According to r2SCAN+rVV10 with independent particles and HSE06's gap, where absorption reaches 1 per μm, Bi1 Ca2 Cl1 (space group No. 166) (gap: HSE06, wavelength: 589, thickness: 500) has a photon energy at which absorption reaches 1 per μm of 1.10 eV.